Calculated properties

[PBEsol ΔSCF on r2SCAN+rVV10 geometries] bare non-crystalline InGaZnO4, surface O atom (bonded to H, Ga and In; 0.1 Å below the adsorbate-free surface's top heavy atom) beside reacted hexafluoroacetylacetone (enol) (split into C5HF6O2 (on In and Zn) and H (on O)), coverage 0.86 × 10¹⁴ cm⁻² (remark: its lab check passed, but had no case like this; one small patch, and a learned potential made the glass; other products may be lower): core-level O 1s binding energy (from the vacuum level of the adsorbate-free surface, calibrated to one measured line) = 538.53 eV, core-level O 1s binding-energy shift (relative to the substrate's own line) = 2.45 eV